- Ba2HgZnS4 (P21, no. 4): r²SCAN net magnetization 0.0 Bohr magnetons per atom
- Rh3PtP2 (P-4m2, no. 115): PBEsol with the coupling to phonons Sommerfeld coefficient 3.46 mJ/(mol K²)
- orthorhombic LiMgN: r²SCAN electronic part of the relative permittivity at the r²SCAN level 4.57
- InSn2Br4Cl (I4/mcm): r²SCAN hole effective mass in the heaviest direction 1.16 mₑ, density of states effective mass of holes mdh 2.95 mₑ, energy separation to the next band at the valence band maximum 0.24 eV, minimum splitting between the top two valence bands near the VBM 0.07 eV, heavier-to-lighter carrier mean effective mass ratio 1.39, mean effective mass m* of the heavier charge carrier 1.09 mₑ
- Cs3Pb2F7 (Cmc21, no. 36): r²SCAN high-frequency relative permittivity 2.60, frequency of the lowest-lying optic mode at the zone centre 20 1/cm, highest phonon frequency at Γ with the non-analytical term correction 403 1/cm, average frequency of the IR-active modes 64 1/cm
- KH2Cl3 (P21): r2SCAN+rVV10 formation enthalpy -1.2 eV per atom
- ordered Hg0.5Cd0.5I2 (P-4m2, no. 115): r²SCAN hole effective mass in the heaviest direction 1.85 mₑ, energy separation to the next band at the valence band maximum 0.00 eV, smallest splitting between the lowest and next conduction bands near the conduction band minimum 1.30 eV, minimum splitting between the top two valence bands near the VBM 0.00 eV, energy separation between the CBM and the opposite-spin conduction band edge 0.00 eV, splitting between the spin-up and spin-down valence band maxima 0.00 eV
- Cs2NaLaI6 (Fm-3m, no. 225): r²SCAN net magnetization 0.0 Bohr magnetons per atom